{"compound": "Rb4MnBr6", "space_group": "R-3c", "method": "DFT-r2SCAN", "maximum local spin moment [μB]": 4.641}
{"compound": "YCuIn5", "space_group": "P4/mmm", "system": "neutral Y self-interstitial (Y_i), 28 atoms per supercell, pure elements as reference", "method": "N12", "remark": "doubtful: it includes the strain energy of another functional's geometry", "E_form [eV]": -1.11}
{"compound": "Sc2BiSe", "space_group": "R-3m", "system": "(10-10) surface, 4.6 Å film", "method": "DFT-HSE06", "remark": "doubtful", "vacuum work function [eV]": 4.19}
{"compound": "ScMnGe", "space_group": "P-62m", "system": "(10-10) surface, 5.6 Å film", "method": "SevenNet-l3i5 (machine-learned potential)", "surface energy [J m⁻²]": 1.54}
{"compound": "Ga2Al2NP3", "space_group": "P1", "method": "HISS", "calculated max. energy gap near EF [eV]": 1.442, "calculated gap between the highest occupied and lowest unoccupied levels [eV]": 1.442}
{"compound": "Pd4AuIn", "space_group": "C2/m", "system": "(010) slab, thickness t = 7.8 Å", "method": "DFT-PBEsol", "vacuum work function [eV]": 4.96}
{"compound": "CrIr", "space_group": "Cmmm", "method": "DFT-r2SCAN", "lattice parameter a [angstrom]": 5.691, "b-axis lattice constant [angstrom]": 6.708, "c-axis lattice parameter [angstrom]": 2.692, "volumetric mass density [g/cm3]": 15.78, "mean nearest-neighbour distance [angstrom]": 2.404, "minimum atomic pair distance r_min [angstrom]": 2.201}
{"compound": "Tl4InI5", "space_group": "Immm", "system": "(010) surface, 6.9 Å film", "method": "DFT-PBEsol", "ionisation energy [eV]": 4.94}